Calculated properties

HfVS2Se2, Bi replacing vanadium (Bi_V) in a sheet, sublattice concentration 1/6 by r²SCAN -> cell length a 3.611 Å, b-axis length 6.230 Å, vertical height h between the lowest and highest atoms 3.185 Å, mean distance between the dopant and its 6 nearest neighbours 2.812 Å, relative variation of the area per atom 3.570 %
cubic Sr2OsH6 [Fm-3m, No. 225], (1 1 0) slab, film 8.0 angstroms in thickness by r²SCAN -> surface formation energy 0.82 J m-2